Calculated properties

Task: estimate the HSE06-D3(BJ)//r2SCAN+rVV10 result for the reaction O-H* + MoCl5 → O-MoCl4* + HCl at a full inhibitor layer of pivalic acid (bound by tBuCOOH + OH* → C5H9O2* + H2O; 2.8 per nm²), less one molecule per cell, on amorphous SiO₂ with 4.1 OH/nm² (1.45 nm² cell) (remark: not checked against measurements; one patch of a glass that a learned potential made; the slab has a lower form).
Answer: transition-state energy (relative to the separated reactants) 0.01 eV, activation barrier (from the adsorbed state) 1.13 eV, shift of the transition-state energy by the inhibitor (inhibited less uninhibited surface, each at its best site) 0.52 eV, reaction energy (from the separated reactants to the adsorbed products) -0.46 eV and reaction energy (from the separated reactants to the separated products) -0.23 eV

Q: What does r2SCAN+rVV10 give for an I atom (in HfI3; bonded to Hf) of reacted HfI4 (split into HfI3 (on Hf and O) and I (on Hf)) on hydroxylated (1̄11) surface of monoclinic HfO₂ with 2.3 terminal and 2.3 bridging OH groups per nm² (coverage 0.76 per nm²) (remark: other products may be lower)?
A: The bond length I-Hf is 2.73 Å and the height above the adsorbate-free surface's top heavy atom is 2.8 Å.

Task: estimate the PBEsol on HSE06 geometries result for Al on Zn's site next to a vacancy of Zn in InGaZnO4 (P2/m) (Ga and Zn ordered in rows, charge 0, spin 1/2, about C1 symmetry, nucleus: In with 6 O at 2.10 to 2.28 Å, 4.62 Å from the atom with the most spin) (remark: this charge is never the stable one).
Answer: quadrupole coupling eQVzz/h of ¹¹⁵In 210 MHz and net spin on the atom (in its Voronoi cell) 0.000 electrons

Q: What does HSE06-D3(BJ)//r2SCAN+rVV10 with a ωB97M-V cluster correction give for the etch step (*Si)2(*SiCl)SnCl + Cl2(g) → (*Si)(*SiCl)SnCl2 + *SiCl (Cl2 breaking the Sn-Si back bond; Sn in place of the reacting Si atom) on Si(100)-(2×1), with one Cl on each dimer atom (1.18 nm² cell) (remark: r2SCAN+rVV10 missed its lab check on barriers; a higher saddle may lie on the way; a lower path may exist)?
A: The activation barrier (from the adsorbed state) is 1.01 eV, the transition-state energy (relative to the separated reactants) is 0.84 eV, the reverse barrier is 2.38 eV and the overall barrier (largest rise from any state to a later one) is 1.01 eV.

Q: What does r2SCAN meta-GGA give for Ru (P6₃/mmc) (under a constant hydrostatic pressure of 4 GPa, in tension along [2-1-10], other stresses relaxed, stress and strain counted from the hydrostatic state)?
A: The transverse strain (perpendicular to the load and to [0001], at 13.8% tensile strain) is -3.9 % and the transverse strain (perpendicular to the load and to [0001], at 15% tensile strain) is -4.4 %.